Simulation summary

- Cu3Ti (space group Fm-3m): DFT-PBEsol bulk modulus B0 158 GPa
- Cs2CaCdSb2 (space group P-4m2): DFT-PBEsol bulk modulus B0 19 GPa
- SrGa5 (space group P6/mmm): DFT-PBEsol bulk modulus B0 49 GPa
- Ga2Al5P4As3 (space group R3m): DFT-PBEsol bulk modulus B0 80 GPa
- SrFePtP2 (space group I-4m2): DFT-PBEsol bulk modulus B0 98 GPa
- LaCuO2 (space group P6_3/mmc): DFT-PBEsol bulk modulus B0 111 GPa [expt.: LaCuO2 (delafossite, R-3m): bulk modulus 154 GPa (powder, 298 K, 3rd-order Birch-Murnaghan fit, high-pressure XRD)]
- Ir5Tl (space group Cmmm): DFT-PBEsol bulk modulus B0 289 GPa
- PdSnSb (space group F-43m): DFT-PBEsol bulk modulus B0 93 GPa
- Ca2OS (space group R-3m): MACE-MPA-0 (machine-learned potential) bulk modulus B0 79 GPa
- Cs2RbTlCl4 (space group I4/mmm): DFT-PBEsol bulk modulus B0 17 GPa
- RbLi2VO4 (space group I-42m): PET-MAD-S 1.6 (machine-learned potential) bulk modulus B0 55 GPa
- YCuZnAl (space group R3m): DFT-PBEsol bulk modulus B0 79 GPa